{"compound": "Cr2Cu2SbS6", "space_group": "C2/m", "method": "PBEsol+SOC", "maximum local spin moment [μ_B]": 2.683, "maximum absolute local orbital moment [μ_B]": 0.026}
{"compound": "NiTi2O5", "space_group": "Cmcm", "method": "DFT-LDA", "maximum local spin moment [μ_B]": 1.499}
{"compound": "VInF3", "space_group": "C2/m", "system": "(010) surface, 8.0 Å film", "method": "HSE06 hybrid DFT", "maximum local spin moment [μ_B]": 2.003}
{"compound": "cubic LiTaIrAl", "space_group": "F-43m", "system": "neutral Ta on the Li site, 32-atom supercell", "method": "DD-r²SCANH", "maximum local spin moment [μ_B]": 0.744}